Compound	Symmetry	System	Theory	Remark	Result	observed
CoY2MgO6	R-3	(11-20) facet, 8.1 Å slab	r2SCAN meta-GGA	-	total magnetic moment per atom 0.2 Bohr magnetons per atom	-
MnBa2O4	I4/mmm	(001) facet, 13.1 Å slab	r2SCAN+rVV10	not the ground state	calculated E_gap 0.0 eV	-
Zn4Mg4TeSSe6	Cm	-	vdW-DF2	doubtful: it includes the strain energy of another functional's geometry	mixing enthalpy with respect to R3m Mg2Zn2SSe3 and R3m Mg2Zn2TeSe3 0.172 meV atom⁻¹	-
Ga5InRb4	Imm2	-	HSE06 hybrid DFT	-	enthalpy of formation -0.1 eV per atom	-
Cu4Pt5Mo	P4/mmm	(101) facet, 8.2 Å slab	r2SCAN meta-GGA	-	DOS within ~0.2 eV of E_F 0.728 states/eV per atom	-
In8As7Sb	R3	neutral As-on-In antisite (site 2 of 4), 32-atom cell	HSE06 hybrid DFT	-	calculated widest gap in the density of states around E_F 0.582 eV; calculated HOMO-LUMO gap 0.582 eV	-
tetragonal OsCoSr2O6	-	-	r2SCAN+rVV10	-	total magnetic moment per atom 0.5 Bohr magnetons per atom	-
4H-zinc monosulfide	P63mc	S-site Ge (site 1 of 2), 1 of 16 replaced	DFT-LDA	doubtful: the moment doesn't fit the electron count, so bands are partly filled on this k-mesh	calculated widest gap in the density of states around E_F 0.715 eV; calculated HOMO-LUMO gap 0.000 eV	undoped ZnS (4H, P63mc): band gap 3.85 eV